When InScGa$_{2}$Al$_{2}$N$_{6}$ (space group Cm) is calculated with LDA, the theoretical band gap E$_{g}$ is 1.9 eV.

When ordered Nb$_{0.5}$Ta$_{0.5}$Si(010) surface (space group Amm2) (8.2 Å film) is calculated with GGA-PBE, the average nearest-neighbor distance is 2.601 Å, the extent of the slab's atomic coordinates along the surface normal is 6.405 Å and the shortest interatomic contact is 2.545 Å.

When Pb$_{3}$Sn$_{2}$Se$_{2}$Te$_{3}$ (space group Imm2) is calculated with SCAN (remark: doubtful: the gap is so narrow that the bands may be crossed or inverted), the theoretical lowest direct band-gap energy E$_{dir}$ is 0.081 eV.

We ran PET-OMat-S (machine-learned potential) on ordered LiSe$_{0.25}$S$_{0.75}$ (space group P3m1) and found that its volume is 17 Å^3/atom.

When a (100)-oriented film of SiO$_{2}$ (about 8 Å thick, with Se for the outermost O) is calculated with PBEsol+D3(BJ) (remark: doubtful), the E$_{vac}$ − E$_{F}$ is 3.6 eV.

We ran GGA-PBEsol on a (10-10)-oriented film of NiZnSn$_{2}$ (about 7 Å thick, with Al for the outermost Sn) (remark: doubtful) and found that its N(E) within ~0.2 eV of E$_{F}$ is 0.495 states/eV per atom.

We ran GGA-PBE on a phosphorus atom occupying a sulfur lattice site (P$_\text{S}$) in ZnCo$_{2}$S$_{4}$ (space group I4$_{1}$/amd) (1 in 16) (remark: doubtful: the moment doesn't fit the electron count, so bands are partly filled on this k-mesh) and found that its M$_{tot}$ per cell is 0.659 μ_B and its largest on-site spin moment is 0.093 μ_B.

When a neutral germanium-on-carbon antisite (Ge$_\text{C}$) in Si$_{3}$CGe$_{2}$ (space group Cm) (30-atom cell) is calculated with LDA, the N(E) within ~0.4 eV of E$_{F}$ is 0.072 states/eV per atom.

When SnSeTe (space group P3m1) is calculated with PBE+D3(BJ), the theoretical band gap E$_{g}$ is 0.0 eV.

We ran HSE06@PBE on ZnSiN$_{2}$(11-20) surface (space group R3m) (6.1 Å film) and found that its theoretical band gap E$_{g}$ is 2.7 eV.

We ran GGA-PBE on a zinc atom occupying a cobalt lattice site (Zn$_\text{Co}$) in InCoO$_{3}$ (space group P6$_{3}$/mmc) (1 in 6) and found that its unit cell dimension a is 3.350 Å, its cell parameter along the c axis is 11.95 Å, its average bond length at the dopant site (5 nearest neighbors) is 2.067 Å and its volumetric strain based on volume per atom is 1.468 %.

We ran GGA-PBE on Fe$_{2}$CoPd(110) surface (space group P4/mmm) (3.9 Å film) (remark: doubtful) and found that its spin polarization near the Fermi level is -63.19 %.